First-principles data

ZnInGaO4 (space group R3m), Mg on In's site, ordered model, charge -1 / DFT (PBEsol) / minimum principal value of the onsite force-constant tensor Φ_ii of the magnesium atom: 5.7 eV/Å² / middle eigenvalue of the on-site force-constant matrix of Mg: 9.1 eV/Å² / largest eigenvalue of the on-site force-constant matrix of Mg: 9.1 eV/Å²
bixbyite In2O3, Mg interstitial, in the q = +2 charge state / DFT (PBEsol) / minimum principal value of the onsite force-constant tensor Φ_ii of the magnesium atom: 9.9 eV/Å² / middle eigenvalue of the on-site force-constant matrix of Mg: 9.9 eV/Å² / largest eigenvalue of the on-site force-constant matrix of Mg: 11.2 eV/Å²
zinc-blende InP, Mg replacing In, in the q = -1 charge state / DFT (PBEsol) / Mg self-force constant (same in all directions): 6.5 eV/Å²
cubic diamond (C), Mg interstitial, in the q = +2 charge state / hybrid DFT (HSE06) (remark: from a small supercell, whose images affect the defect strongly) / Mg self-force constant (same in all directions): 60.8 eV/Å²
zinc-blende SiC, Mg interstitial, in the q = +2 charge state / DFT (r2SCAN) / Mg self-force constant (same in all directions): 30.1 eV/Å²